Calculated properties

YOBr (space group P4/nmm), (001) surface | band alignment in G0W0 (on r2SCAN's bands) | IP (G0W0) 8.84 eV | one-shot GW electron affinity at the most stable facet 2.14 eV
YNiBC (space group P4/nmm) | r²SCAN | formation energy from the elements -0.60 eV per atom